Calculated properties

Formula & Symmetry & System & Method & Remark & Total energy with respect to the Pm configuration with 75% unlike-atom pairs [meV per atom] \\
\hline
Hf2CoNiSi2Ge2 & P1 & P1 order with 50% unlike pairs & HSE & doubtful: it includes the strain energy of another functional's geometry & 1.240 \\
Co6Al5Ga3 & Pm & Pm order with 42% unlike pairs & PET-OMat-S (machine-learned potential) & - & 3.357 \\